{"compound": "TiNb", "space_group": "Pm-3m", "method": "PBEsol+DMFT", "theoretical band gap [eV]": 0.0}
{"compound": "monoclinic PtSSe", "space_group": "C2/m, monoclinic", "system": "+2.4% (100) biaxial strain, out-of-plane dimension fixed", "method": "HSE06+D3(BJ)", "theoretical band gap [eV]": 1.0}
{"compound": "trigonal Hf3TeSe5", "space_group": "P31m, trigonal", "method": "HSE06+D3(BJ)", "theoretical band gap [eV]": 0.6}
{"compound": "cubic NaLaAuAs", "space_group": "F-43m, cubic", "method": "MGGAC", "theoretical band gap [eV]": 0.6}